Within rev-vdW-DF2, beta-lead(II) oxide is found to have a D_calc of 9.33 g/cm3 and a decomposition energy ΔE_d (compound minus competing phases) of -188 meV atom⁻¹. Experimentally, it has a density of 9640 kg/m³ (yellow, 298 K).
Within r²SCAN, monoclinic MnO (manganese(II) oxide) (C2/m) is found to have a largest local moment of 3.98 μ_B, a volume magnetization μ_0M of 0.00 T and a min(E_non-FM) − E_FM of -149 meV per magnetic atom. As measured, MnO (rock-salt, Fm-3m) has an ordered moment of 4.7 μB (for Mn).
orthorhombic beryllium chromium oxide BeCr3O6 (Pmn21) was studied in r2SCAN+U, where its magnetic moment equals 0.8 μB/atom.
orthorhombic lithium copper gold oxide Li2CuAuO4 (Cmme) was studied in r²SCAN, where its magnetic moment equals 0.0 μB/atom.
Within r²SCAN, rhombohedral potassium praseodymium telluride KPrTe2 (R-3m) (remark: 4f moments left out) is found to have a magnetic moment of 0.0 μB/atom.
Within r²SCAN, monoclinic manganese niobium nitride Mn2NbN3 (Cc) is found to have a D_calc of 5.27 g/cm3, a decomposition energy ΔE_d (compound minus competing phases) of 17 meV atom⁻¹ and a cohesive energy of the solid of 5.37 eV atom⁻¹.
orthorhombic magnesium nickel manganese fluoride MgNiMn2F8 (Immm) was studied in GGA-PBE, where its formation enthalpy equals -2.5 eV atom⁻¹.
Within r²SCAN, hexagonal LiB (lithium monoboride) (P63/mmc) is found to have a D_calc of 1.36 g/cm3, a cohesive energy of the solid of 4.09 eV atom⁻¹ and an electronic DOS g(E_F) of 0.17 per eV per atom.